Computed values

crystal  symmetry  method  remark  maximum zone-center phonon frequency (no LO-TO splitting) [cm-1]
AlInSbAs  Pmm2  WC  without LO-TO splitting  325